compound & space group & functional & remark & enthalpy of formation [eV per atom] \\
\hline
Bi$_{2}$GeN & No. 194 & OFR2 & - & 0.60 \\
MgP$_{4}$O$_{8}$ & No. 2 & DFT-PBEsol & - & -1.55 \\
Ba$_{2}$C$_{2}$Cl & No. 15 & DFT-r2SCAN & - & -1.04 \\
UHf$_{2}$O$_{6}$ & No. 12 & OFR2 & doubtful: it includes the strain energy of another functional's geometry & -3.51 \\